{"compound": "Sc5TiN6", "space_group": "C2/m", "system": "interstitial Cl", "method": "DFT (r2SCAN)", "remark": "with the framework broken", "E_bind (single Cl interstitial) [eV]": -5.15}
{"compound": "Ho2Be2SiO7", "space_group": "P-421m", "method": "DFT (r2SCAN)", "shallow-donor binding energy in the hydrogenic effective-mass approximation [meV]": 106.39, "hydrogenic donor radius [Å]": 6.6, "effective static dielectric constant seen by a point charge": 10.6}
{"compound": "zirconium monogermanide", "space_group": "Pnma, no. 62", "method": "r2SCAN+rVV10", "mass per unit volume [g/cm³]": 7.30, "energy relative to competing phases [meV atom⁻¹]": -29, "crystal binding energy relative to isolated atoms [eV atom⁻¹]": 5.93, "DOS(EF) [per eV per atom]": 0.17}
{"compound": "AlFeMn", "space_group": "Pnma, no. 62", "system": "ion: Mn, by: vacancy, directions: 1", "method": "r2SCAN (on a learned potential's structures, which DFT didn't relax again where its forces were small, with any size correction from that potential's own relaxations)", "Mn vacancy migration barrier along the lowest-energy path [eV]": 1.17}
{"compound": "Sn2TcLa5", "space_group": "Ibam, no. 72", "method": "r2SCAN+rVV10", "net magnetization [μB per atom]": 0.0}
{"compound": "Ga2CdSe2S2", "space_group": "C2, no. 5", "method": "HSE06+D3", "formation enthalpy [eV atom⁻¹]": -0.8}
{"compound": "ordered Mg0.75Zn0.25S", "space_group": "Pmn21, no. 31", "method": "r2SCAN+rVV10", "volume per atom [Å^3/atom]": 22}
{"compound": "AuK3Ge4", "space_group": "Pmmn, no. 59", "method": "r2SCAN+rVV10", "net magnetization [μB per atom]": 0.0}
{"compound": "lithium vanadyl arsenate", "space_group": "P21/m, no. 11", "system": "neutral missing oxygen atom (Va_O)", "method": "r2SCAN+U", "change in net magnetic moment per vacancy [Bohr magnetons]": 0.00}
{"compound": "MnCa3O4", "space_group": "C2/m, no. 12", "method": "r2SCAN+U", "net magnetization [μB per atom]": 0.0}
{"compound": "(102) TiZrN surface", "space_group": "Pmmn, no. 59", "method": "DFT (r2SCAN)", "γ_surf [J/m2]": 1.6}
{"compound": "(110) Na15Ge4 surface", "space_group": "I-43d, no. 220", "method": "DFT (r2SCAN)", "γ_surf [J/m2]": 0.3}
{"compound": "Ca2Ta2O7", "space_group": "Fd-3m", "method": "the study of doping limits (r2SCAN, against HSE06's band edges)", "n-type doping limit (E_CBM − EF) [eV]": 0.31, "Fermi-level limit for hole doping, measured upward from the top of the valence band [eV]": 0.74, "lower of the n-type and p-type doping limits [eV]": 0.31}
{"compound": "Zn16PSe15", "space_group": "Cm, no. 8", "method": "r2SCANh", "computed bandgap energy [eV]": 0.0}
{"compound": "Ta2FeS6", "space_group": "P-31m, no. 162", "method": "DFT (r2SCAN)", "mass per unit volume [g/cm³]": 5.42, "energy relative to competing phases [meV atom⁻¹]": 36, "crystal binding energy relative to isolated atoms [eV atom⁻¹]": 5.19, "DOS(EF) [per eV per atom]": 0.39}
{"compound": "In2CdCu2Se5", "space_group": "Cm, no. 8", "system": "neutral missing copper atom (v_Cu)", "method": "DFT (r2SCAN)", "change in net magnetic moment per vacancy [Bohr magnetons]": 0.00}
{"compound": "Al2Zn3Te6", "space_group": "C2, no. 5", "method": "r2SCAN+rVV10", "volume per atom [Å^3/atom]": 30}
{"compound": "(100) UCd2O5 surface", "space_group": "C2/c, no. 15", "method": "DFT (r2SCAN)", "γ_surf [J/m2]": 0.7}
{"compound": "Zn2Pd3Mg3", "space_group": "Immm, no. 71", "method": "r2SCAN+rVV10", "computed bandgap energy [eV]": 0.0}
{"compound": "AgCuCa2", "space_group": "Amm2, no. 38", "method": "derived from r2SCAN, and from the RPA on the lowest face (on RPBE's orbitals, with r2SCAN's relaxation)", "shear modulus × atomic spacing / surface energy (RPA)": 8.4}
{"compound": "(121) Rh4Hf3Si4 surface", "space_group": "Immm, no. 71", "method": "DFT (r2SCAN)", "ΔE_ads of undissociated H2O at the r²SCAN level [eV]": -1.11}
{"compound": "lutetium orthoaluminate perovskite", "system": "neutral missing lutetium atom (v_Lu)", "method": "DFT (r2SCAN)", "change in net magnetic moment per vacancy [Bohr magnetons]": 3}
{"compound": "(100) β-Al2Ca3N4 surface", "method": "DFT (r2SCAN)", "remark": "may be polar", "γ_surf [J/m2]": 1.7}
{"compound": "(103) Ni2CeAs2 surface", "space_group": "I4/mmm, no. 139", "method": "DFT (r2SCAN)", "workfunction [eV]": 3.8}
{"compound": "FeTiGe", "space_group": "P-62m, no. 189", "method": "DFT (r2SCAN)", "volume per atom [Å^3/atom]": 14}
{"compound": "NbLiCs2O4", "space_group": "Cmc21, no. 36", "method": "DFT (r2SCAN)", "shear modulus μ [GPa]": 9, "elastic modulus (E) [GPa]": 24}
{"compound": "GaY6S4", "space_group": "Cmcm, no. 63", "method": "r2SCAN+rVV10", "net magnetization [μB per atom]": 0.0}
{"compound": "Na3MoN3", "space_group": "Cc", "method": "hybrid DFT (HSE06)", "computed lowest direct bandgap [eV]": 2.54}
{"compound": "(20-23) PbCuTm surface", "space_group": "P63mc, no. 186", "method": "DFT (r2SCAN)", "γ_surf [J/m2]": 1.3}
{"compound": "AlRh2Er2", "space_group": "Immm, no. 71", "method": "DFT (r2SCAN)", "bulk modulus B0 [GPa]": 118}
{"compound": "Mg2ZnS3", "space_group": "Cc", "system": "(010) surface, atoms: as cut", "method": "r2SCAN+rVV10", "semi-local DFT ionization potential (IP) [eV]": 5.83, "semilocal electron affinity χ = E_vac − EC [eV]": 2.24}
{"compound": "HgCuSe2", "space_group": "I-42d, no. 122", "method": "hybrid DFT (HSE06)", "computed bandgap energy [eV]": 0.0}